First-principles data

BiSbTe3, neutral antimony on the bismuth site in a sheet, 35-site supercell by PBE -> z_max − z_min of the atomic positions 7.496 Å, mean radial displacement of the defect's first coordination shell (positive outward) -0.058 Å, maximum host-atom displacement 0.102 Å
FePdSi4 (space group R-3m), (11-20) slab, film thickness 5.6 Å by LDA -> computed band gap 0.0 eV
L12 Fe3Pt (space group Pm-3m), (111) slab, film thickness 8.5 Å by WC -> computed band gap 0.0 eV
ordered W0.5Mo0.5N (space group P3m1), titanium substituting for molybdenum, substituted fraction x = 1/9 by PBE (remark: doubtful: it includes the strain energy of another functional's geometry) -> substitution energy -2.0 eV
TeSe (space group C2), (100) slab, film thickness 5.6 Å by PBE -> ionisation energy 5.5 eV
LuS (space group P63/mmc), (10-10) surface, 9.4 Å film by MACE-MPA-0 (machine-learned potential) -> surface energy σ 0.8 J/m^2
SrZrO3 (space group Imma), Bi substituting for Zr, 1 in 6 by PBE -> lattice parameter along the a axis 5.914 Å, b 8.294 Å, c-axis length 5.909 Å, average nearest-neighbor distance at the 6-coordinate dopant site 2.229 Å, relative change in volume per atom 2.262 %
ordered In0.5Ga0.5Te, germanium substituting for gallium in a sheet, 11.1% Ge-doped by HSEsol -> computed largest Eg near the Fermi energy 0.753 eV, total magnetic moment per cell 1 μ_B, largest local magnetic moment (spin contribution) 0.149 μ_B